Crystal, Symmetry, Method, Result
Ag3SnSe4, "I-42m, no. 121", r2SCAN+rVV10, net magnetization 0.00 μB/atom
CsNbB2O6, "Pmn21, no. 31", DD-r2SCANH with spin-orbit coupling, "DD-r²SCANH direct–fundamental gap difference E_g,dir − E_g 0.30 eV"